## V8O7F2 [R-3m]
r²SCAN+rVV10 results
ρ: 5.41 g/cm^3
cohesive energy per atom: 5.99 eV per atom

## Y3SiTe6 [P2/m]
DFT-HSE06 results
calculated smallest direct gap: 1.32 eV

## K3WOHS4 [Pmn2_1]
r²SCAN+rVV10 results
ΔE_f: -1.31 eV per atom

## K3Fe2Cl9 [Cm]
r²SCAN+U results
ΔE_f: -1.55 eV per atom

## FeNbTe2 [Pmna]
r²SCAN+rVV10 results
remark: the magnetic order is undecided
maximum local moment m_max: 2.52 Bohr magnetons
spontaneous magnetization: 0.26 T
abs(P(E_F)): 16 %
magnetic energy difference ΔE = E_other − E_FM (lowest-energy other order): 0.0 meV per magnetic atom

## Np3Ir2Ga9 [I4/mmm]
DFT-r2SCAN results
volume: 19.2 Å³/atom

## TcAl12 [Im-3]
DFT-r2SCAN results
ΔE_f: -0.17 eV per atom

## NbO2I [Pnma]
DFT-r2SCAN results
ρ: 4.78 g/cm^3
cohesive energy per atom: 5.51 eV per atom

## PdTeSe4 [P-1]
r²SCAN+rVV10 results
volume: 25.0 Å³/atom

## Rh2GaBi [P6_3/mmc]
DFT-r2SCAN results
total magnetic moment per atom: 0.00 μB per atom

## ScCrTcRu [F-43m]
DFT-r2SCAN results
maximum local moment m_max: 1.56 Bohr magnetons
spontaneous magnetization: 0.00 T
abs(P(E_F)): 0.0 %
magnetic energy difference ΔE = E_other − E_FM (lowest-energy other order): -46 meV per magnetic atom

## Ni2TlBi2Sb [P6_3/mmc], non-spin-polarized
DFT-r2SCAN results
ΔE_f: -0.08 eV per atom

## AlTaP2N6 [C2/c]
DFT-HSE06 results
calculated bandgap energy: 2.72 eV

## Cs2NiAs2 [I4/mmm]
DFT-r2SCAN results
remark: the magnetic order is undecided
maximum local moment m_max: 0.26 Bohr magnetons
spontaneous magnetization: 0.00 T
abs(P(E_F)): 0.0 %
magnetic energy difference ΔE = E_other − E_FM (lowest-energy other order): -3 meV per magnetic atom

## NaB2AsO6 [P-31c]
DFT-r2SCAN results
total magnetic moment per atom: 0.00 μB per atom

## SrCaLu2O5 [Cmcm]
DFT-r2SCAN results
calculated smallest direct gap: 3.94 eV

## tetragonal LaOF [P4/nmm]
DD-r²SCANH with spin-orbit coupling results
calculated bandgap energy: 7.77 eV

## Cu2Ni2MnF10 [P4_2/mnm]
DFT-HSE06 results
calculated bandgap energy: 2.58 eV

## Li4SiO4 [Cmcm]
DFT-r2SCAN results
incompressibility: 98 GPa

## Fe3(HPO4)2(OH)5·H2O [P1]
r²SCAN+U+rVV10 results
ΔE_f: -1.60 eV per atom

## SrAu4Cd2 [I4/mmm]
DFT-r2SCAN results
ρ: 12.39 g/cm^3
decomposition energy ΔE_d (compound minus competing phases): -47 meV/atom
cohesive energy per atom: 3.03 eV per atom
electronic DOS g(E_F): 0.23 per eV per atom

## Tl2Hg3Se3S [Cc]
HSE06+D3 results
calculated smallest direct gap: 1.98 eV
ρ: 9.06 g/cm^3
decomposition energy ΔE_d (compound minus competing phases): 0 meV/atom

## Gd2MnFeC4 [Amm2]
DFT-r2SCAN results
ΔE_f: -0.28 eV per atom

## tetragonal ZrOS [P4/nmm]
DFT-r2SCAN results
incompressibility: 179 GPa

## SrFeOS [I2_12_12_1]
DFT-r2SCAN results
volume: 18.6 Å³/atom

## VO [Pm-3m]
DFT-PBE results
incompressibility: 258 GPa

## HfTaN2 [P63/mmc]
DFT-r2SCAN results
volume: 11.3 Å³/atom

## KTiCl3 [P63/mmc]
DFT-HSE06 results
calculated smallest direct gap: 2.59 eV

## SrPd5Sb3 [Cmcm]
DFT-r2SCAN results
ρ: 8.55 g/cm^3
decomposition energy ΔE_d (compound minus competing phases): 17 meV/atom
cohesive energy per atom: 3.97 eV per atom
electronic DOS g(E_F): 0.40 per eV per atom

## K3LaTe6 [R-3c]
r²SCAN+rVV10 results
total magnetic moment per atom: 0.00 μB per atom

## Ba2NiO4 [Pmn2_1]
r²SCAN+U results
total magnetic moment per atom: 0.00 μB per atom

## LaYO3 [Cm], temperature: 300
Boltzmann equation in PET-MAD, on a structure that the potential relaxed and DFT didn't results
relative weight of the Wigner coherence term in κ_lat at 300 K (BTE with an ML interatomic potential): 16 %
4ph share of the total scattering rate of heat-carrying phonons at 300 K (phonon BTE with an ML potential): 8 %
Λ at κ_cum/κ_L = 0.5 (MLP-based phonon BTE, 300 K): 23.9 nm
κ_L along a at 300 K (MLIP, BTE): 3.26 W m⁻¹ K⁻¹
lattice thermal conductivity along the b axis at 300 K from the Boltzmann transport equation with a machine-learning potential: 3.88 W m⁻¹ K⁻¹
κ_L along c at 300 K (MLIP-BTE): 3.08 W m⁻¹ K⁻¹